First-principles data

Within PET-OMat-S (machine-learned potential), VGe2 (P6222) is found to have a K0 of 131 GPa.

tetragonal nickel platinum silicide Ni3Pt5Si4 (I-42m) was studied in r2SCAN, where its K0 equals 211 GPa.

WS2O (P4/mmm) was studied in PET-OMAD-S (machine-learned potential), where its K0 equals 136 GPa.

La2SnI2 (P-3m1) was studied in rVV10, where its K0 equals 24 GPa.

Within PBEsol, tetragonal K2Mg2AsSb (P4mm) is found to have a K0 of 26 GPa.

rhombohedral yttrium oxide Y2O3 (R-3c) was studied in PBEsol, where its K0 equals 147 GPa. Experimentally, Y2O3 (Ia-3) has a bulk modulus of 145 GPa.

TaVAl6 (P4/mmm) was studied in PET-OMAD-S (machine-learned potential), where its K0 equals 127 GPa.

orthorhombic Mg2Ir2LiZn3 intermetallic (C222) was studied in PET-OMAD-S (machine-learned potential), where its K0 equals 120 GPa.

Within r2SCAN, rhombohedral La2CSe (R-3m) is found to have a K0 of 83 GPa.

Within EAM (force field), monoclinic FeCoPt2Ni3 intermetallic (P2/m) is found to have a K0 of 176 GPa.

Within PBEsol, tetragonal yttrium iridium gallium silicide YIr2GaSi (P4/nmm) is found to have a K0 of 179 GPa.

monoclinic MnFe2Pt8 intermetallic (C2/m) was studied in MACE-MPA-0 (machine-learned potential), where its K0 equals 219 GPa.